{"formula": "orthorhombic Dy4GaSbS9", "sg": "Aea2", "case": "on the r2SCAN structure", "xc": "G₀W₀@r2SCAN", "remark": "4f levels left out", "computed minimum direct band gap [eV]": 3.55, "measured": "band gap = 2.58 eV (orthorhombic)"}